Calculations on the recoil ejection of SiF3 from the surface of initially clean Si(100)-p(2×2) (asymmetric dimers) with 16.9 F/nm² added (entire SiF₃ fragment knocked perpendicularly away from the surface, initially held by 1 Si–Si bond with its Si atom 0.67 Å lower than the highest atom, lateral cell area 1.18 nm², 0 K) with DFT-r2SCAN yield a length of its Si-Si bond to the surface (before the kick) of 2.37 Å, a mean Si-F bond length within the group (before the kick) of 1.58 Å and a total QTAIM charge of the group prior to recoil of -0.16 e.